DFT results

Crystal  Case  Functional  Remark  Gibbs energy of activation at 25 °C taken as the largest increase from the reactants or any preceding minimum [kJ mol⁻¹]
the aqueous oxidation of the Si-Si bond of SiH(OSiH3)2-SiH3 (a cluster model of silicon's native oxide) by H2SO5  3 further explicit waters, etchant at 1 mol/L, its parts already together, an alternative to the lowest path found, multistep oxidation  PBE0-D3(BJ)/SMD//B3LYP-D4  this method missed its lab check  93.6
Si–O bond cleavage in the gallium silicate cluster model SiF3–OGa(OH)2(H2O) by F⁻ in aqueous solution  3 additional explicit H₂O, etchant at 1 mol L⁻¹, alternative pathway (associative) rather than the lowest found  ωB97M-V/SMD//B3LYP-D4  this method missed its lab check; the metal has fewer neighbors than in many solids, so may react far more easily than its film; the metal may hold too few waters; forms with a further bridge, which can be much lower, were left out  38.4